Simulation summary

DFT-PBEsol gives NbRuAl₂ [I4̄m2, tetragonal] a resistivity times mean free path, ρλ (mean over directions) of 13.89 10⁻¹⁶ Ω m², a resistivity times mean free path, ρλ (in the basal plane) of 26.07 10⁻¹⁶ Ω m², a resistivity times mean free path, ρλ (along c) of 7.180 10⁻¹⁶ Ω m², a Poisson's ratio (Hill average) of 0.361, a longitudinal speed of sound in a polycrystal of 6.086 km/s and a transverse speed of sound in a polycrystal of 2.839 km/s. DFT-r2SCAN gives Zr₂CB [P3̄m1, trigonal] a resistivity times mean free path, ρλ (mean over directions) of 12.08 10⁻¹⁶ Ω m², a resistivity times mean free path, ρλ (in the basal plane) of 16.16 10⁻¹⁶ Ω m², a resistivity times mean free path, ρλ (along c) of 8.023 10⁻¹⁶ Ω m², a Poisson's ratio (Hill average) of 0.262, a longitudinal speed of sound in a polycrystal of 7.418 km/s and a transverse speed of sound in a polycrystal of 4.214 km/s. DFT-PBEsol gives IrCuAl₂ [P4/mmm, tetragonal] a resistivity times mean free path, ρλ (mean over directions) of 12.73 10⁻¹⁶ Ω m², a resistivity times mean free path, ρλ (in the basal plane) of 17.09 10⁻¹⁶ Ω m², a resistivity times mean free path, ρλ (along c) of 8.432 10⁻¹⁶ Ω m², a Poisson's ratio (Hill average) of 0.302, a longitudinal speed of sound in a polycrystal of 5.448 km/s and a transverse speed of sound in a polycrystal of 2.899 km/s. DFT-PBEsol gives NbRuNiAl [P4mm, tetragonal] a resistivity times mean free path, ρλ (mean over directions) of 8.563 10⁻¹⁶ Ω m², a resistivity times mean free path, ρλ (in the basal plane) of 7.806 10⁻¹⁶ Ω m², a resistivity times mean free path, ρλ (along c) of 10.62 10⁻¹⁶ Ω m², a Poisson's ratio (Hill average) of 0.355, a longitudinal speed of sound in a polycrystal of 5.868 km/s and a transverse speed of sound in a polycrystal of 2.785 km/s. DFT-r2SCAN gives TaTiW2 [P4/mmm] a resistivity times mean free path, ρλ (mean over directions) of 4.802 10⁻¹⁶ Ω m², a resistivity times mean free path, ρλ (in the basal plane) of 4.896 10⁻¹⁶ Ω m², a resistivity times mean free path, ρλ (along c) of 4.625 10⁻¹⁶ Ω m², a Poisson's ratio (Hill average) of 0.371, a longitudinal speed of sound in a polycrystal of 4.565 km/s and a transverse speed of sound in a polycrystal of 2.070 km/s. DFT-r2SCAN gives PdAgSn₂ [P3̄m1, trigonal] a resistivity times mean free path, ρλ (mean over directions) of 11.06 10⁻¹⁶ Ω m², a resistivity times mean free path, ρλ (in the basal plane) of 9.897 10⁻¹⁶ Ω m², a resistivity times mean free path, ρλ (along c) of 14.44 10⁻¹⁶ Ω m², a Poisson's ratio (Hill average) of 0.379, a longitudinal speed of sound in a polycrystal of 3.626 km/s and a transverse speed of sound in a polycrystal of 1.602 km/s. DFT-r2SCAN predicts that PdAuSnSb [P3m1, trigonal] has a resistivity times mean free path, ρλ (mean over directions) of 12.01 10⁻¹⁶ Ω m², a resistivity times mean free path, ρλ (in the basal plane) of 10.64 10⁻¹⁶ Ω m², a resistivity times mean free path, ρλ (along c) of 16.16 10⁻¹⁶ Ω m², a Poisson's ratio (Hill average) of 0.367, a longitudinal speed of sound in a polycrystal of 3.662 km/s and a transverse speed of sound in a polycrystal of 1.681 km/s. DFT-PBEsol gives TaCoNiAl [P4mm, tetragonal] (fixed TaRuNiAl cell) a resistivity times mean free path, ρλ (mean over directions) of 7.898 10⁻¹⁶ Ω m², a resistivity times mean free path, ρλ (in the basal plane) of 7.226 10⁻¹⁶ Ω m² and a resistivity times mean free path, ρλ (along c) of 9.703 10⁻¹⁶ Ω m². DFT-r2SCAN predicts that NiCuRu [P3m1] has a resistivity times mean free path, ρλ (mean over directions) of 6.199 10⁻¹⁶ Ω m², a resistivity times mean free path, ρλ (in the basal plane) of 5.380 10⁻¹⁶ Ω m², a resistivity times mean free path, ρλ (along c) of 8.916 10⁻¹⁶ Ω m², a Poisson's ratio (Hill average) of 0.311, a longitudinal speed of sound in a polycrystal of 5.909 km/s and a transverse speed of sound in a polycrystal of 3.095 km/s. DFT-PBEsol predicts that TiCoCuAl [P4mm] has a resistivity times mean free path, ρλ (mean over directions) of 11.05 10⁻¹⁶ Ω m², a resistivity times mean free path, ρλ (in the basal plane) of 9.646 10⁻¹⁶ Ω m², a resistivity times mean free path, ρλ (along c) of 15.60 10⁻¹⁶ Ω m², a Poisson's ratio (Hill average) of 0.307, a longitudinal speed of sound in a polycrystal of 6.294 km/s and a transverse speed of sound in a polycrystal of 3.324 km/s. DFT-PBEsol predicts that NiCuAl [P3m1] has a resistivity times mean free path, ρλ (mean over directions) of 8.728 10⁻¹⁶ Ω m², a resistivity times mean free path, ρλ (in the basal plane) of 9.081 10⁻¹⁶ Ω m², a resistivity times mean free path, ρλ (along c) of 8.099 10⁻¹⁶ Ω m², a Poisson's ratio (Hill average) of 0.328, a longitudinal speed of sound in a polycrystal of 5.802 km/s and a transverse speed of sound in a polycrystal of 2.933 km/s. DFT-PBEsol gives NiAs-type PtSb [P63/mmc] a resistivity times mean free path, ρλ (mean over directions) of 10.52 10⁻¹⁶ Ω m², a resistivity times mean free path, ρλ (in the basal plane) of 10.16 10⁻¹⁶ Ω m², a resistivity times mean free path, ρλ (along c) of 11.34 10⁻¹⁶ Ω m², a Poisson's ratio (Hill average) of 0.385, a longitudinal speed of sound in a polycrystal of 3.841 km/s and a transverse speed of sound in a polycrystal of 1.662 km/s. DFT-PBEsol predicts that HfNbCN [P3m1] has a resistivity times mean free path, ρλ (mean over directions) of 25.25 10⁻¹⁶ Ω m², a resistivity times mean free path, ρλ (in the basal plane) of 36.14 10⁻¹⁶ Ω m², a resistivity times mean free path, ρλ (along c) of 15.75 10⁻¹⁶ Ω m², a Poisson's ratio (Hill average) of 0.261, a longitudinal speed of sound in a polycrystal of 6.813 km/s and a transverse speed of sound in a polycrystal of 3.873 km/s. DFT-r2SCAN predicts that Li₃Au [Fm3̄m, cubic] (uniaxial strain ε = +3% along [001]) (remark: doubtful: the differences between the cells may be largely numerical noise or rounding) has a resistivity times mean free path, ρλ (mean over directions) of 12.32 10⁻¹⁶ Ω m², a resistivity times mean free path, ρλ (in the basal plane) of 12.27 10⁻¹⁶ Ω m² and a resistivity times mean free path, ρλ (along c) of 12.42 10⁻¹⁶ Ω m². DFT-r2SCAN gives Cu₂RhPt [I4/mmm, tetragonal] a resistivity times mean free path, ρλ (mean over directions) of 6.327 10⁻¹⁶ Ω m², a resistivity times mean free path, ρλ (in the basal plane) of 5.856 10⁻¹⁶ Ω m², a resistivity times mean free path, ρλ (along c) of 7.538 10⁻¹⁶ Ω m², a Poisson's ratio (Hill average) of 0.377, a longitudinal speed of sound in a polycrystal of 4.632 km/s and a transverse speed of sound in a polycrystal of 2.058 km/s. DFT-r2SCAN predicts that ordered WGe₀.₅Si₀.₅ [P6̄m2, hexagonal] has a resistivity times mean free path, ρλ (mean over directions) of 19.50 10⁻¹⁶ Ω m², a resistivity times mean free path, ρλ (in the basal plane) of 24.92 10⁻¹⁶ Ω m², a resistivity times mean free path, ρλ (along c) of 13.59 10⁻¹⁶ Ω m², a Poisson's ratio (Hill average) of 0.274, a longitudinal speed of sound in a polycrystal of 5.457 km/s and a transverse speed of sound in a polycrystal of 3.046 km/s.